Simulation summary

## amorphous InGaZnO4 of low density (5.24 g/cm³), Zn atom (bonded to 4 O; 3.59 Å from the defect) at an O vacancy holding one H (charge +1; as H on metal; the missing O was bonded to 1 In, 1 Ga and 1 Zn; nearest metals In at 2.1 Å, Zn at 2.4 Å, Ga at 3.3 Å, In at 3.5 Å and Zn at 3.7 Å)
r²SCAN results
remark: not checked against measurements; a learned potential made the glass; includes a lasting rearrangement of the glass; without the cell's charged background, about 0.2 eV higher per unit of positive charge; with the core hole its sign may differ
ΔEB(Zn 1s, initial state) with respect to the pristine-film Zn average: 0.01 eV
Zn 1s BE shift (initial state only, same atom, defective minus pristine): -0.04 eV